DFT results

Nb2CoPtGe2 in Pmc21 / r²SCAN / formation energy: -0.52 eV per atom
Rh3Sc2Y in #123 / r²SCAN / density of states within about 0.4 eV of the Fermi level: 0.411 states/eV per atom
Ga2NP in Pmc21, (110) surface, 15.2 Å film / GGA-PBEsol / ionization potential: 5.25 eV
Cd5S5SeZn in #8, Li(i) (q = 0) defect, 36-atom cell, chemical potentials of the pure elements / r²SCAN (remark: doubtful) / formation energy: 0.30 eV
AlPSZn in #160, (11-20) slab, 17.2 Å thin film / r²SCAN / ionization potential: 6.05 eV
Cd2Hg2MgTe5 in #22, Se(Te) defect (next to 4 Hg), 1 in every 15 substituted / GGA-PBEsol / substitution energy: -0.07 eV
C2GeSi4 in #8, Al(Si) defect (site 5 of 8), 1 in every 24 substituted / r²SCAN / substitution energy: 0.78 eV
Tl2Te3 in C2/c, (010) surface, 12.9 Å film / GGA-PBEsol / electron affinity: 4.13 eV
Au4Ga3La2Sb in #115 / HSEsol / density of states within about 0.4 eV of the Fermi level: 0.398 states/eV per atom
Cl2Fr4O in #139 / HSE / calculated band gap: 1.26 eV
PtSiZr in #189, (10-10) slab, 3.8 Å thin film / r2SCAN+D3(BJ) (remark: doubtful) / work function: 4.74 eV
CaCu3O4 in #65, Ba(Ca) defect, 1 in every 4 substituted / BEEF-vdW (remark: doubtful: it includes the strain energy of another functional's geometry) / substitution energy: 0.46 eV